{"formula": "Ti2GaAl", "sg": "P4/mmm", "case": "+4.5% uniaxial strain along [110], other dimensions held", "xc": "MACE-MPA-0 (machine-learned potential)", "E(ε) − E(0) [meV per atom]": 16.79, "σ_uniaxial (tensile > 0) [GPa]": 7.157}